Simulation summary

Calculations on K5PS4Cl2 in Amm2 (on the lattice of Ag5PS4Cl2) with PBE yield a harmonic mean of the directional hole effective masses of 1.343 m₀.
With PBEsol, we obtain for Al$_4$P$_2$AsSb in Pmm2, orthorhombic a harmonic mean of the directional hole effective masses of 0.357 m₀.
Calculations on AlB$_3$N$_4$ in P-6m2, hexagonal (under an applied pressure of 4 GPa) with LDA yield a harmonic mean of the directional hole effective masses of 1.228 m₀.
With PBE, we obtain for K$_2$TaNbO$_6$ in Pm, monoclinic (-3% equibiaxial strain in (001)) a harmonic mean of the directional hole effective masses of 1.443 m₀.
With PBE, we obtain for argutite (germanium dioxide) (under uniaxial strain of +1% in the [001] direction) a harmonic mean of the directional hole effective masses of 1.402 m₀, a strain energy E$_s$ of 1.108 meV atom⁻¹ and a stress along the uniaxial loading direction (positive for tension) of 3.555 GPa.
With GFN1-xTB (tight binding), we obtain for a two-dimensional (2D) nanosheet of WMoSe$_4$ (+3% in-plane biaxial strain) a harmonic mean of the directional hole effective masses of 1.575 m₀, a strain energy E$_s$ of 18.36 meV atom⁻¹ and a mean normal membrane stress (tension positive) of 2.918 N/m.
With r²SCAN, we obtain for zinc blende cadmium telluride a harmonic mean of the directional hole effective masses of 0.206 m₀ and a temperature of fusion (T$_{fus}$) of 1299 K. As measured, it has a hole mass of 0.63 m_e and a melting point of 1092 °C, or 1365 K (zinc blende, congruent).
Calculations on BaO$_6$BrCl in Cc, monoclinic (+2.4% biaxial strain in (010), no Poisson relaxation) with PBE+D3 (remark: doubtful) yield a harmonic mean of the directional hole effective masses of 5.359 m₀.
With PBE, we obtain for CdZn$_3$Te$_4$ in P3m1, trigonal a harmonic mean of the directional hole effective masses of 0.216 m₀.
Calculations on ScAlAs2 in P3m1 with LDA (VWN) (remark: doubtful) yield a harmonic mean of the directional hole effective masses of 2.065 m₀.
With PBE, we obtain for HfSi$_2$O$_6$ in C222, orthorhombic (remark: doubtful) a harmonic mean of the directional hole effective masses of 2.314 m₀.
With PBEsol, we obtain for SiO2 in Fddd a harmonic mean of the directional hole effective masses of 2.342 m₀.
Calculations on MgHF in F-43m, cubic with LDA yield a harmonic mean of the directional hole effective masses of 0.817 m₀.
Calculations on CaCN$_2$ (calcium cyanamide) in R-3m, rhombohedral with optB88-vdW yield a harmonic mean of the directional hole effective masses of 0.835 m₀.
Calculations on 10H-zinc sulfide in P6$_3$mc, hexagonal (+3% equibiaxial strain in (10-10)) with PBE yield a harmonic mean of the directional hole effective masses of 0.397 m₀, a strain energy E$_s$ of 13.57 meV atom⁻¹ and a mean biaxial stress (tension positive) of 3.524 GPa. As measured, unstrained ZnS (phase not stated) has a hole mass of 0.58 m_e (300 K, zincblende and wurtzite not distinguished).
With r²SCAN, we obtain for B3Al2Sb5 in C2 a harmonic mean of the directional hole effective masses of 0.182 m₀.
With r²SCAN+D3(BJ), we obtain for In$_3$GaTeSe$_3$ in Pm, monoclinic (-2.25% biaxial strain in (001), no Poisson relaxation) a harmonic mean of the directional hole effective masses of 0.262 m₀, a strain energy E$_s$ of 9.450 meV atom⁻¹ and a mean biaxial stress (tension positive) of -2.318 GPa.
With PBEsol, we obtain for Y6ScGaN8 in P2/m (+2.4% biaxial strain in the (001) plane, other dimensions held) (remark: doubtful: the gap is so narrow that the bands may be inverted) a harmonic mean of the directional hole effective masses of 0.374 m₀.
With PBE, we obtain for Ba2SrTi3O9 in Cmmm (-2.25% uniaxial strain along [001]) (remark: doubtful) a harmonic mean of the directional hole effective masses of 1.199 m₀.
With SCAN, we obtain for Sr3ZrSn2O9 in Cmmm (+2% biaxial strain in the (010) plane) (remark: doubtful) a harmonic mean of the directional hole effective masses of 1.217 m₀.
With MS2, we obtain for a two-dimensional (2D) nanosheet of MoSe$_2$ (molybdenum diselenide) (+2.25% in-plane biaxial strain) a harmonic mean of the directional hole effective masses of 0.561 m₀, a strain energy E$_s$ of 12.89 meV atom⁻¹ and a mean normal membrane stress (tension positive) of 2.962 N/m.
Calculations on GaB5N6 in P-62m (-0.8% biaxial strain in the (11-20) plane) with LDA yield a harmonic mean of the directional hole effective masses of 0.879 m₀.
Calculations on Pb$_3$SnO$_4$ in Pm, monoclinic (-1% equibiaxial strain in (001)) with rev-vdW-DF2 (remark: doubtful) yield a harmonic mean of the directional hole effective masses of 2.379 m₀.
Calculations on Mg3Cd2Zn3O8 in P3m1 with PBE+D3 yield a harmonic mean of the directional hole effective masses of 0.804 m₀.
Calculations on Ga3AlP4 in R3m with PBEsol yield a harmonic mean of the directional hole effective masses of 0.234 m₀.
Calculations on In2GaAlS5O in Cm (-3.6% uniaxial strain along [010], other dimensions held) with r²SCAN (remark: doubtful) yield a harmonic mean of the directional hole effective masses of 0.638 m₀.
Calculations on TlF in Fm-3m with LDA yield a harmonic mean of the directional hole effective masses of 0.428 m₀.
With PBEsol, we obtain for Cu$_4$In$_3$ScO$_8$ in P2/m, monoclinic (remark: doubtful) a harmonic mean of the directional hole effective masses of 2.956 m₀.
With PBE+D3(BJ), we obtain for Sr$_2$OS in R-3m, rhombohedral a harmonic mean of the directional hole effective masses of 0.619 m₀.
With TPSS, we obtain for SrAl2SnO6 in R32 (remark: doubtful) a harmonic mean of the directional hole effective masses of 2.224 m₀.
With r²SCAN, we obtain for ScInAlN3 in Imm2 a harmonic mean of the directional hole effective masses of 0.522 m₀.
Calculations on Pb$_3$Ge$_3$WO$_{12}$ in R3, rhombohedral (+1% equibiaxial strain in (0001)) with PBEsol (remark: doubtful) yield a harmonic mean of the directional hole effective masses of 4.913 m₀.